Calculated properties

- ZnCd3Te4 (space group P-43m): HSE06 (remark: doubtful: it includes the strain energy of another functional's geometry) ΔH_mix relative to ZnTe (F-43m) and CdTe (F-43m) 6.673 meV/atom